{"formula": "NaTl2GaF6", "sg": "Fm-3m", "case": "temperature: 300", "xc": "r2SCAN", "Γ_4ph/Γ_total of heat-carrying phonons at 300 K (r2SCAN, BTE) [%]": 31, "phonon mean free path at which the normalized cumulative κL reaches 0.5 (BTE with r2SCAN, T = 300 K) [nm]": 9.1}
{"formula": "AlRhO3", "sg": "No. 160", "case": "temperature: 300, grain: 20", "xc": "r2SCAN", "Γ_4ph/Γ_total of heat-carrying phonons at 300 K (r2SCAN, BTE) [%]": 2, "phonon mean free path at which the normalized cumulative κL reaches 0.5 (BTE with r2SCAN, T = 300 K) [nm]": 121.7}